Simulation summary

Task: estimate the PBEsol result for Hf2TiIr9 (P-3m1).
Answer: atomic volume 14.8 A^3/atom

Task: estimate the PBEsol+U result for FrAgO2 (Cmcm).
Answer: atomic volume 24.7 A^3/atom

Q: What does HSE06 give for WRuNi2 (Cmmm)?
A: The atomic volume is 12.3 A^3/atom.

Q: What does HSE06 give for NbRuP (F-43m)?
A: The atomic volume is 16.1 A^3/atom.